First-principles data

According to DFT-HSE06, RhTi3 (Pm-3m) has a calculated bandgap energy of 0.00 eV.